Computed values

* Cs2S3 (space group Cmc21): r2SCAN + SOC (remark: The undoped crystal's own electrons and holes change the coefficient by 10 μV/K or more up to 10¹⁸ per cm³ at 900 K, and the second set's often at heavier doping and lower temperature too. Those values hang on the gap, and on giving electrons and holes the same relaxation time. r2SCAN usually makes a gap too narrow. HSE06 gives these bands a gap of 2.41 eV; The holes are so heavy that they may hop rather than move in bands, which the calculation assumes) undoped Seebeck coefficient (900 K) -914 μV/K
* WMoS4 (space group Amm2): r2SCAN + SOC (remark: The undoped crystal's own electrons and holes change the coefficient by 10 μV/K or more up to 10¹⁸ per cm³ at 900 K, and the second set's often at heavier doping and lower temperature too. Those values hang on the gap, and on giving electrons and holes the same relaxation time. r2SCAN usually makes a gap too narrow. HSE06 gives these bands a gap of 1.49 eV) undoped Seebeck coefficient (600 K) -83 μV/K, undoped Seebeck coefficient (900 K) -36 μV/K
* chalcopyrite CdSnAs2 (space group I-42d): r2SCAN + SOC (remark: The undoped crystal's own electrons and holes change the coefficient by 10 μV/K or more up to 10¹⁹ per cm³ at 300 K, up to 10¹⁹ at 600 K and up to 10²⁰ at 900 K, and the second set's often at heavier doping and lower temperature too. Those values, of which some even have their sign reversed, hang on the gap, and on giving electrons and holes the same relaxation time. r2SCAN usually makes a gap too narrow. HSE06 gives these bands a gap of 0.25 eV) undoped Seebeck coefficient (a, 300 K) -73 μV/K, undoped Seebeck coefficient (a, 600 K) -65 μV/K, undoped Seebeck coefficient (a, 900 K) -55 μV/K, undoped Seebeck coefficient (c, 300 K) -81 μV/K, undoped Seebeck coefficient (c, 600 K) -63 μV/K, undoped Seebeck coefficient (c, 900 K) -53 μV/K
* ordered CuIn0.5Ga0.5Te2 (space group I-42m, #121): HSE06 + SOC undoped Seebeck coefficient (300 K) -396 μV/K, undoped Seebeck coefficient (600 K) -245 μV/K, undoped Seebeck coefficient (900 K) -182 μV/K
* CaBi2O6 (space group P42/mnm, #136): r2SCAN + SOC (remark: The undoped crystal's own electrons and holes change the coefficient by 10 μV/K or more up to 10¹⁹ per cm³ at 300 K, up to 10²⁰ at 600 K and up to 10²¹ at 900 K, and the second set's often at heavier doping and lower temperature too. Those values, of which some even have their sign reversed, hang on the gap, and on giving electrons and holes the same relaxation time. r2SCAN usually makes a gap too narrow. HSE06 gives these bands a gap of 0.99 eV) undoped Seebeck coefficient (300 K) -196 μV/K, undoped Seebeck coefficient (600 K) -135 μV/K, undoped Seebeck coefficient (900 K) -121 μV/K
* Ba4In6O13 (space group Iba2, #45): r2SCAN + SOC (remark: The undoped crystal's own electrons and holes change the coefficient by 10 μV/K or more up to 10¹⁸ per cm³ at 900 K, and the second set's often at heavier doping and lower temperature too. Those values hang on the gap, and on giving electrons and holes the same relaxation time. r2SCAN usually makes a gap too narrow. HSE06 gives these bands a gap of 1.65 eV) undoped Seebeck coefficient (600 K) -287 μV/K, undoped Seebeck coefficient (900 K) -195 μV/K
* NiRhAs (space group P4/nmm, #129): HSE06 + SOC undoped Seebeck coefficient (300 K) -5 μV/K, undoped Seebeck coefficient (600 K) -11 μV/K, undoped Seebeck coefficient (900 K) -15 μV/K
* orthorhombic Zr3N4: r2SCAN + SOC undoped Seebeck coefficient (a, 900 K) 829 μV/K, undoped Seebeck coefficient (b, 900 K) -296 μV/K, undoped Seebeck coefficient (c, 900 K) 221 μV/K